{"formula": "tetragonal copper(II) oxide (CuO)", "sg": "P42/mmc", "case": "+1% (001) biaxial strain", "xc": "MACE-MPA-0 (machine-learned potential)", "E_strained − E_unstrained [meV atom⁻¹]": 1.196, "mean in-plane stress σ_∥ (positive = tensile) [GPa]": 1.702}